amorphous Ga-Zn oxide (Ga:Zn = 5:1), O atom (bonded to 4 Ga; 3.96 Å from the defect) at an O vacancy holding one H (charge +1; as H on metal; the missing O was bonded to 2 Ga and 1 Zn; nearest metals Ga at 1.9 Å, Ga at 2.0 Å, Ga at 3.2 Å, Ga at 3.3 Å and Zn at 3.5 Å) by LAK on r2SCAN geometries (remark: such values missed their lab check; a learned potential made the glass) → nuclear quadrupole coupling constant C_Q of ¹⁷O -2.71 MHz
wurtzite AlN in P63mc, selenium at the nitrogen position (Se_{N}), charge state +1, free-carrier scattering neglected, defect concentration 1 × 10²⁰ cm⁻³, directionally averaged by PBEsol (partly with r2SCAN force constants) + T-matrix and Boltzmann transport (remark: the same calculation in r2SCAN missed its lab check on dopants that give free carriers) → LTC at room temperature with the defect modelled solely by its mass difference ΔM 147 W/(m K)
Co in P63/mmc, free-standing 1.78 nm thick (0001) film, 9 atomic layers by r2SCAN on rescaled PBEsol geometries (remark: not checked against measurements) → energy per atom relative to the bulk crystal at 0 K 0.162 eV/atom, excess energy per unit nominal surface area at 0 K 2.20 J m⁻²
InGaZnO4 (amorphous), In atom (bonded to 5 O; 3.90 Å from the defect) at interstitial H (charge -1; as a hydroxyl; nearest metals Zn at 2.3 Å, Ga at 2.3 Å, Ga at 2.5 Å, Ga at 2.6 Å and Zn at 2.9 Å) by r2SCAN (remark: not checked against measurements; a learned potential made the glass; it may ionize in a larger cell; metals trap two of the electrons, and in HSE06 such forms are almost never as stable as charge +1; without the cell's charged background, about 0.2 eV higher per unit of positive charge; with the core hole its sign may differ) → initial-state ΔBE(In 1s) vs. the In mean in the defect-free film 0.11 eV, initial-state chemical shift of the In 1s XPS binding energy from the same atom's defect-free value -0.04 eV
interstitial O in amorphous In-Zn-O with an In/Zn atomic ratio of 1/2, site that forms a peroxide in charge state 0, with O–In bond lengths of 2.23 and 2.32 Å for one O and 2.19, 2.29 and 2.41 Å for the other by HISS (remark: a learned potential made the glass; not checked against measurements, and a related check on crystals missed; a single hole may be bound too weakly; one site in one model) → trap depth E_c − E_t (0/-1) 0.70 eV, trap depth E_c − E_t (-1/-2) 1.50 eV, trap level E_t − E_v (0/-1) 2.42 eV, trap level E_t − E_v (-1/-2) 1.63 eV
second saddle point on the path by which water, aided by H3PO4, cleaves the Si–N bond of the silicon nitride model compound Si(NHSiH3)(OH)2-NHSiH3 in aqueous solution, 3 further explicit waters, etchant at 1 mol/L, associative path; at this point: H transfer by B3LYP-D4/C-PCM → internuclear distance of the scissile Si–N bond to the leaving group 2.005 Å, magnitude of the imaginary frequency ν‡ 577 1/cm
bare NiAl(110), surface Al atom (bonded to 6 Ni and 4 Al, and to N of the adsorbate; level with the adsorbate-free surface's top heavy atom) beside intact adsorbed Co(CO)3(NO), coverage 1.08 per nm² by r2SCAN ΔSCF on r2SCAN+rVV10 geometries (remark: its lab check passed, but had no case like this) → Al 2p3/2 core-level shift with respect to the substrate line -0.01 eV, Al 2p3/2 core-level shift excluding final-state screening, relative to the same line of the substrate 0.06 eV, final-state relaxation term in BE(Al 2p3/2) − BE(substrate Al 2p3/2) -0.07 eV
reaction Al(CH3CH(CH2)CH3)(CH2CHCH2)* → Al(CH3CH(CH2)CH3)* + CH2CHCH2* on Al/Rh-terminated RhAl(110) by harmonic transition-state theory on r2SCAN+rVV10//rev-vdW-DF2 (remark: the same calculation in rev-vdW-DF2 missed its lab check on barriers) → 200 °C forward rate constant, log10(k/s⁻¹) 10.6, 300 °C forward rate constant, log10(k/s⁻¹) 10.8, 400 °C forward rate constant, log10(k/s⁻¹) 11.0, log10 k_b (s⁻¹ per site, unit coverages) at 300 °C 6.9
an isolated pair of neutral O atoms, lowest electronic state found, classical scattering by the repulsive part of the potential, by centre-of-mass energy by scalar-relativistic Hartree-Fock (remark: not checked against measurements; the basis may hold a barely bound electron too tightly) → transport cross-section σ_tr at E = 100 eV 1.23 Å², transport cross-section σ_tr at E = 300 eV 0.697 Å², transport cross-section σ_tr at E = 1000 eV 0.295 Å², transport cross-section σ_tr at E = 3000 eV 0.101 Å²
2H-MoS2, hydrogen-hydrogen pair (H_{i}–H_{i}), 2H polytype, at the measured lattice, charge 0, atom: S with 3 Mo at 2.38 to 2.40 Å, 2.2 Å from the defect by PBEsol ΔSCF on r2SCAN geometries (remark: such values missed their lab check, which had only other elements) → S 2p core-level shift (CLS) referenced to the ideal bulk crystal 0.06 eV
monoclinic P21/c Hf0.5Zr0.5O2 with 6.25% Si substitution on the cation sublattice and 3.12% uncompensated vacancies on the O sublattice, σ = 0, single SQS configuration, Hf15Zr15Si2O62 by HSE06 on r2SCAN+rVV10 geometries (remark: not checked against measurements) → computed E_gap (counting any defect levels) 2.13 eV
bare ruthenium(0001), reaction PhCOOH → C7H5O2* + H* (by O-H scission; PhCOOH = benzoic acid), lateral cell area: 1.01 nm² by optB88-vdW//r2SCAN+rVV10 (remark: r2SCAN+rVV10 missed its lab check on barriers) → activation barrier from the adsorbed state 0.51 eV, energy of the transition state with respect to the separated reactants -2.07 eV